DFT results

Within vdW-DF-C09, an ordered SnSi₁.₅Ge₁.₅C(11-20) slab in R3m (film thickness 3.7 Å) (remark: doubtful: it includes the strain energy of another functional's geometry) is found to have a specific surface energy of 0.70 J/m².
Within rSCAN, an α-cristobalite germanium dioxide(001) slab (film thickness 9.0 Å) (remark: doubtful: it includes the strain energy of another functional's geometry) is found to have a specific surface energy of 1.71 J/m².
The (001) surface of ZrSi2 in Fddd (11.2 Å film) was studied in RPBE (remark: doubtful: it includes the strain energy of another functional's geometry), where its specific surface energy equals 1.50 J/m².
The (001) surface of Li2TiF6 in P42/mnm (4.5 Å film) was studied in DFT (LDA), where its specific surface energy equals 0.52 J/m².
a PdPtGeSi(010) slab in P2₁/m (film thickness 7.2 Å) was studied in DFT-PBEsol (remark: doubtful: it includes the strain energy of another functional's geometry), where its specific surface energy equals 1.57 J/m².
Within DFT-PBEsol, the (101) surface of L10 PtPd in P4/mmm (13.5 Å film) is found to have a specific surface energy of 1.81 J/m².
Within WC, a cubic barium fluoride(111) slab in Fm-3m (film thickness 10.9 Å) is found to have a specific surface energy of 0.37 J/m². When it is measured, the surface energy is 0.28 J/m² ((111) face, cleavage).
a silver aluminum telluride(11-20) slab in P3m1 (film thickness 6.6 Å) was studied in DFT-PBE (remark: doubtful: it includes the strain energy of another functional's geometry), where its specific surface energy equals 0.08 J/m².
Within PBE+D3, an ordered In₀.₇₅Ga₀.₂₅P(11-20) slab in R3m (film thickness 8.2 Å) (remark: doubtful: it includes the strain energy of another functional's geometry) is found to have a specific surface energy of 0.77 J/m².
Within DFT-PBE, an AlCuNi(010) slab in Cm (film thickness 4.1 Å) is found to have a specific surface energy of 1.77 J/m².
Within DFT-PBEsol, a NiCoHfSi₂(100) slab in I-4m2 (film thickness 7.4 Å) is found to have a specific surface energy of 2.60 J/m².
Within DFT-PBEsol, an ordered ZnS₀.₅Se₀.₅(11-20) slab in P3m1 (film thickness 5.8 Å) is found to have a specific surface energy of 0.44 J/m².
The (11-20) surface of Cd2MgSeTe2 in P3m1 (6.8 Å film) was studied in DFT-PBE, where its specific surface energy equals 0.26 J/m².
an AlGa₂As₂Sb(100) slab in I-4m2 (film thickness 8.4 Å) was studied in vdW-DF-cx (remark: doubtful: it includes the strain energy of another functional's geometry), where its specific surface energy equals 0.74 J/m².
Within MACE-MPA-0 (machine-learned potential), a GaInNAs(11-20) slab in P3m1 (film thickness 3.8 Å) is found to have a specific surface energy of 0.41 J/m².
an ordered HgS₀.₅Te₀.₅(11-20) slab in P3m1 (film thickness 6.6 Å) was studied in DFT-PBE (remark: doubtful: it includes the strain energy of another functional's geometry), where its specific surface energy equals 0.11 J/m².